Calculated properties

compound; symmetry; system; method; remark; ionization potential [eV]; experiment
InGaSeS; -; sheet; PBEsol+D3; doubtful; 6.3; -
ordered WS0.5Se1.5; Pmn21, No. 31; 2D form, 1-layer-thick film; LDA; doubtful; 5.5; -
tetragonal ZrO2; -; (101)-oriented surface, 5.9 Å thick film; PBE; -; 6.6; -
O2 Sn1; P3221, No. 154; (0001)-oriented surface, 10.4 Å thick film; r2SCAN; -; 7.6; O2 Sn1 (P42/mnm): ionisation energy = 7.9 eV